MnAl4, (110) film, about 9 Å thick ({210} on the underlying cubic axes), with In for the outermost Al; PBEsol; density of states N(E) averaged over approximately EF ± 0.2 eV: 0.598 states/eV per atom; degree of spin polarisation around EF: -7.83 %; maximum local spin moment: 1.688 μ_B
rhombohedral Ca2Pd3Zn in R-3m, neutral palladium on the zinc site, 24-atom host supercell; LAK; density of states N(E) averaged over approximately EF ± 0.4 eV: 0.333 states/eV per atom
monoclinic Ru6Ti5Zn in C2/m, hafnium-on-titanium substitution (site 2 of 3), on 1 of 10 sublattice sites; optB86b-vdW (remark: doubtful: it includes the strain energy of another functional's geometry); energy of substitution: 0.04 eV
Cs2BiF6 in P-3m1, neutral Cs vacancy, 27-atom cell; r²SCAN+D3(BJ)-ATM+SOC (remark: doubtful: the average over energy may be far from the value at the Fermi level itself, and can even change the other way); density of states N(E) averaged over approximately EF ± 0.4 eV: 0.316 states/eV per atom